Computed values

## gaseous Cu(allyl)⁺, doublet, cation of: (allyl)copper
ωB97X-D3(BJ) results
shortest centre–ligand Cu–C bond distance: 2.080 angstrom
longest Cu(center)–C(ligand) distance: 2.282 angstrom

## gaseous CuCp(CNMe)⁺, doublet, cation of: (cyclopentadienyl)(methyl isocyanide)copper
ωB97X-D3(BJ) results
shortest centre–ligand Cu–C bond distance: 1.916 angstrom
longest Cu(center)–C(ligand) distance: 2.280 angstrom
θ(C-Cu-Cp): 178 deg

## gaseous Cu(allyl)
PBE0-D3(BJ) results
min. d(Cu-C) (central atom–ligand): 1.901 angstrom
maximum Cu-C distance between the central atom and its ligands: 3.721 angstrom
intrinsic atomic orbital partial charge on the central copper: 0.33 e
QTAIM atomic charge q(Cu) at the central atom: 0.24 e

## gaseous CuCp(NCMe)⁺, doublet, cation of: (acetonitrile)(cyclopentadienyl)copper
ωB97X-D3(BJ) results
shortest centre–ligand Cu–C bond distance: 2.229 angstrom
longest Cu(center)–C(ligand) distance: 2.254 angstrom
r(Cu-N): 1.900 angstrom
∠Cp–Cu–N: 179 deg

## gaseous CuCp(OH2)⁻, doublet, in loosely held pieces, anion of: aqua(cyclopentadienyl)copper
ωB97X-D3(BJ) results
distance between the closest pair of copper and carbon atoms: 2.439 angstrom
r(Cu-O): 5.321 angstrom

## gaseous Cu(allyl)2
PBE0-D3(BJ) results
min. d(Cu-C) (central atom–ligand): 2.017 angstrom
maximum Cu-C distance between the central atom and its ligands: 2.361 angstrom
intrinsic atomic orbital partial charge on the central copper: 0.99 e
QTAIM atomic charge q(Cu) at the central atom: 0.61 e